Calculated properties

[HSE06 hybrid DFT] monoclinic CsRb2Ir3S6 (Cm, No. 8), (001) biaxial strain, ε = -2%: atomic volume = 21 A^3/atom
[PET-OMAD-S (machine-learned potential)] tetragonal MgPbHg2S4 (I-42m, No. 121): formation energy = -0.5 eV per atom
[MS0] trigonal Nb5WC3N3 (P3m1, No. 156): DOS near EF (about ±0.4 eV) = 0.341 states/eV per atom
[HSE06 hybrid DFT] Zr2InN MAX phase, (0001) biaxial strain, ε = -0.75% (remark: without LO-TO splitting): top zone-centre optical mode = 537 cm^-1
[MGGAC] Cs2PbBrI3 (Immm): calculated Eg = 2.5 eV
[r2SCAN meta-GGA] GeSi3 (P-3m1): calculated Eg = 0.6 eV
[HSEsol] tetragonal Tl2MgF4 (I4/mmm, No. 139): calculated Eg = 4.6 eV
[DFT (PBEsol)] LaScInN3 (Imm2): atomic volume = 14 A^3/atom